| Compound | System | Method | Remark | Excess stress per surface in the direction of the 5.22 Å cell edge (positive values tensile) [N/m] | Half the slab's total excess 2D stress perpendicular to the 5.22 Å lattice vector (tensile positive) [N/m] | Absolute excess shear stress per surface along the 5.22 Å lattice vector [N/m] |
|---|---|---|---|---|---|---|
| a free-standing (011) film of 5 cation layers cut from polar orthorhombic (Pca21) HfO2 | polar axis c, bare | r2SCAN+rVV10 | not checked against measurements; includes the effect of the field from its faces' net charge | -0.59 | 3.69 | 1.44 |